Computed values

YGa$_{5}$N$_{6}$ in P3m1
functional: r2SCAN
energy of formation: -0.69 eV per atom

L12 Ni3Pt in Pm-3m
functional: PET-OMat-S (machine-learned potential)
bulk modulus: 207 GPa

HfZrMo$_{2}$N$_{4}$ in Pmm2, (001) biaxial strain, ε = -1%
functional: SevenNet-0 (machine-learned potential)
volume: 11.0 Å³ per atom

Sn$_{5}$Ge$_{2}$Si$_{3}$ in R3m
functional: PBEsol+SOC
density of states within about 0.2 eV of the Fermi level: 0.115 states/eV per atom